| crystal | case | functional | remark | log10 of the relative uptake rate on Ru(0001) versus SiOCH at 150 °C | log10 of the relative uptake rate on Ru(0001) versus SiOCH at 250 °C | log10 of the relative uptake rate on Ru(0001) versus SiOCH at 350 °C |
|---|---|---|---|---|---|---|
| adsorbate-free Ru(0001) against model SiOCH (methylated a-SiO2, 2.8 Si-bound CH3 and 1.4 OH per square nanometre) | initial uptake of RuO4 after the inhibitor N,N-dimethylaniline (100 Pa; a full layer wherever it stays), at 10 Pa precursor | transition-state theory on optB88-vdW//r²SCAN+rVV10 (no better than guessing on published processes) | r2SCAN+rVV10 missed its lab check on sticking probabilities; first steps on ideal surfaces, not a film's selectivity; one patch of a glass that a learned potential made; the slab may have a lower form; this approach missed its lab check on selectivity; uptake on Ru(0001) may be too high; uptake on SiOCH may be too low | 12.0 | 10.5 | 9.5 |